Simulation summary

With RPBE//rev-vdW-DF2, we obtain for the dissociation of adsorbed RuCl2(CO)2 into adsorbed RuCl(CO)2 and Cl on Ru(0001) an activation energy (E_a) relative to the adsorbed reactant state of 0.08 eV.